{"compound": "InGaZnO4 (IGZO)", "space_group": "P2/m", "system": "Sn_Ga-V_Zn associate, Ga and Zn ordered in rows, charge 0, spin 1/2, about C1 symmetry, nucleus: In with 6 O at 2.13 to 2.22 Å, 2.22 Å from the atom with the most spin, the higher in isotropic coupling's size of 2 such", "method": "PBEsol on HSE06 geometries", "remark": "this charge is never the stable one; the isotropic part lacks core polarization", "¹¹⁵In isotropic hyperfine constant [MHz]": -139, "¹¹⁵In dipolar hyperfine coupling T (A∥ = A_iso + 2T) [MHz]": 1.31}